First-principles data

the aqueous conversion of [Ge(C6H4O2)2(H2O)2] (octahedral, singlet, ligand bound by 4 phenolic O) to [Ge(C6H4O2)(C6H5O2)(OH)(H2O)2] (octahedral, singlet, ligand bound by 3 phenolic O, protonated at phenolic O) (balanced by liquid water; ligand, in any protonation state: catecholate) was studied in PBE0-D3(BJ)/SMD//B3LYP-D4 with no outer waters (remark: not checked against measurements), where its ΔG⦵ at 25 °C equals 19.7 kJ mol⁻¹.

the aqueous conversion of [Ba(C2H3O2)(H2O)7]⁺ (dodecahedral, singlet, ligand bound by 1 carboxyl O) to [Ba(C2H3O2)(H2O)8]⁺ (capped square antiprismatic, singlet, ligand bound by 1 carboxyl O) (balanced by liquid water; ligand, in any protonation state: acetate) was studied in ωB97M-V/SMD//B3LYP-D4 with 12 explicit outer waters and a learned potential's vibrations (remark: not checked against measurements; unsure by about 10 kJ/mol), where its ΔG⦵ at 25 °C equals 4.0 kJ mol⁻¹.

Within r2SCAN-D4/SMD//B3LYP-D4 with no outer waters, the aqueous conversion of [Hg(NH3)(H2O)5]²⁺ (distorted octahedral, singlet) to [Hg(NH3)(H2O)4]²⁺ (trigonal bipyramidal, singlet) (balanced by liquid water) (remark: not checked against measurements) is found to have a ΔG⦵ at 25 °C of 4.1 kJ mol⁻¹.

the aqueous conversion of [La(C4H4O6)(H2O)7]⁺ (capped square antiprismatic, singlet, ligand bound by 2 carboxyl O, protonated at alcohol O ×2) to [La(C4H4O6)(H2O)6]⁺ (square antiprismatic, singlet, ligand bound by 2 carboxyl O, protonated at alcohol O ×2) (balanced by liquid water; ligand, in any protonation state: L-tartrate) was studied in ωB97M-V/SMD//B3LYP-D4 with 12 explicit outer waters and a learned potential's vibrations (remark: not checked against measurements; unsure by about 10 kJ/mol), where its ΔG⦵ at 25 °C equals 10.0 kJ mol⁻¹.